OH-terminated α-cristobalite SiO$_{2}$(101) bearing 4.9 single Si–OH groups per square nanometer, C atom (in C3H9O4Si; bonded to 3 H and O) of the adsorbed product of the step O-SiHMe(OEt)* + O3 → O-SiH(OEt)(OOOMe)* (earlier: SiHMe(OEt)2 binds at O-H and loses OEt as EtOH), 0.61 nm⁻² coverage by r²SCAN on r²SCAN+rVV10 geometries (remark: the product may have lower forms) -> Bader charge of C (ground state) 0.50 e, Bader charge of C (with the core hole, counting its charge) -0.60 e, adsorbate's gain of Bader electrons with the core hole (which overstates the charge transfer) 0.05
4H-SiC, B-Cl pair (B$_\text{Si}$–Cl$_\text{C}$), 4H structure, charge state 0, at the carbon site coordinated by 4 Si at 1.88 to 1.90 Å and the silicon site coordinated by 4 C at 1.88 to 1.89 Å by DFT (r2SCAN) -> Bader charge of C (mean over 3 atoms 2.1 Å from the defect's centre) -2.61 e, Bader charge of Si (mean over 2 atoms 2.8 Å from the defect's centre) 2.73 e, Bader charge of Si (mean over 5 atoms 3.1 Å from the defect's centre) 2.72 e, Bader charge of Si (one atom 3.2 Å from the defect's centre) 1.94 e, Bader charge of C (mean over 2 atoms 3.3 Å from the defect's centre) -2.74 e, Bader charge of Si (mean over 3 atoms 3.7 Å from the defect's centre) 2.73 e
amorphous HfO$_{2}$ with a surface OH density of 6.7 nm⁻², C atom (bonded to 3 H and C; one of 2 alike) of intact adsorbed SiH3(NEt2), 0.84 nm⁻² coverage by r²SCAN on r²SCAN+rVV10 geometries (remark: one small patch, and a learned potential made the glass) -> Bader charge of C (ground state) 0.09 e, Bader charge of C (with the core hole, counting its charge) -1.13 e, adsorbate's gain of Bader electrons with the core hole (which overstates the charge transfer) 0.10, range of the initial-state C 1s shifts over the like atoms (highest less lowest) 0.18 eV
monoclinic ZrO2 in P21/c, C on O's site next to Ta on Zr's site, charge -1, on the O site with 4 Zr at 2.15 to 2.27 Å, atom: C with 1 Ta at 1.98 Å and 3 Zr at 2.18 to 2.24 Å, part of the defect by DFT (r2SCAN) -> Bader charge of C (ground state) -1.69 e
Mo(110) with one threefold-site O atom per two top-layer Mo atoms (2×1 periodicity), C atom (in C4H9O; bonded to 3 H and C; one of 3 alike) of reacted Hf(OtBu)4 (split into C12H27HfO3 (on O) and C4H9O (on Mo)), 0.55 nm⁻² coverage by r²SCAN on r²SCAN+rVV10 geometries (remark: other products may be lower) -> Bader charge of C (ground state) -0.03 e, Bader charge of C (with the core hole, counting its charge) -1.16 e, adsorbate's gain of Bader electrons with the core hole (which overstates the charge transfer) 0.36, range of the initial-state C 1s shifts over the like atoms (highest less lowest) 0.21 eV
SH/H-terminated Ge(100)-(2×1) (one of each per dimer, all SH on the same side of the dimer row), C atom (in C2H6Al; bonded to 3 H and Al; one of 2 alike) of the adsorbed product of the step S-H* + AlMe3 → S-AlMe2* + CH4, 0.78 nm⁻² coverage by r²SCAN on r²SCAN+rVV10 geometries (remark: the product may have lower forms) -> Bader charge of C (ground state) -0.62 e, Bader charge of C (with the core hole, counting its charge) -1.36 e, adsorbate's gain of Bader electrons with the core hole (which overstates the charge transfer) 0.14, range of the initial-state C 1s shifts over the like atoms (highest less lowest) 0.14 eV
pristine (10$\bar{1}$0) facet of β-phase Si$_{3}$N$_{4}$, C atom (bonded to 2 C and N) of intact adsorbed aniline, 0.76 nm⁻² coverage by r²SCAN on r²SCAN+rVV10 geometries (remark: at best metastable, as a reacted form is lower; a bond of the surface opens) -> Bader charge of C (ground state) 0.11 e
bare TiO$_{2}$ rutile (110) surface, C atom (in C5HF6O2; bonded to H and 2 C) of reacted hexafluoroacetylacetone (enol) (split into C5HF6O2 (on Ti) and H (on O)), 0.87 nm⁻² coverage by r²SCAN on r²SCAN+rVV10 geometries (remark: other products may be lower) -> Bader charge of C (ground state) 0.13 e, Bader charge of C (with the core hole, counting its charge) -1.24 e, adsorbate's gain of Bader electrons with the core hole (which overstates the charge transfer) 0.21
bare Ru(0001) surface, C atom (bonded to H and 2 C, and to 2 Ru of the surface) of intact adsorbed (benzene)(1,3-cyclohexadiene)ruthenium, 0.99 nm⁻² coverage by r²SCAN on r²SCAN+rVV10 geometries (remark: partly dissociated, with a bond stretched by over 18%) -> Bader charge of C (ground state) -0.21 e
bare Si$_{0.5}$Ge$_{0.5}$(100) in the p(2×2) buckled-dimer reconstruction, C atom (bonded to O and 2 C, and to Ge of the surface) of intact adsorbed acetylacetone (enol), 0.82 nm⁻² coverage by r²SCAN on r²SCAN+rVV10 geometries (remark: one random arrangement of the alloy) -> Bader charge of C (ground state) 0.25 e, Bader charge of C (with the core hole, counting its charge) -0.67 e, adsorbate's gain of Bader electrons with the core hole (which overstates the charge transfer) 0.56